We ran r²SCAN+U on Ga4Cr2O9 (gallium chromium oxide) (No. 165) and found that its valence-band separation Ev1 − Ev2 within the VBM spin channel is 0.00 eV.
When GdCmZr2O7 (Imma) is calculated with DFT (r2SCAN), the valence-band separation Ev1 − Ev2 within the VBM spin channel is 0.36 eV.
When Sc3PuS6 (scandium plutonium sulfide) (No. 11) is calculated with DFT (r2SCAN), the valence-band separation Ev1 − Ev2 within the VBM spin channel is 0.00 eV.
We ran DFT (r2SCAN) on Li3PdIn2O6 (lithium palladium indium oxide) (No. 12) and found that its valence-band separation Ev1 − Ev2 within the VBM spin channel is 1.25 eV.